DFT results

| Compound | Symmetry | System | Theory | Density of states N(E) averaged over approximately E_F ± 0.4 eV [states/eV per atom] |
|---|---|---|---|---|
| cubic AuSbAs | P2_13 | at 4 gigapascals | HSE06 | 0.328 |
| monoclinic Ti5S4Se6 | C2/m | - | LDA | 0.339 |
| rhombohedral intermetallic UCo3 | R-3m | biaxially strained by +4.5% in the (0001) plane | HSE06 | 0.845 |
| orthorhombic intermetallic Nb3Ru5Ni4 | Pmmm | - | r2SCAN | 0.776 |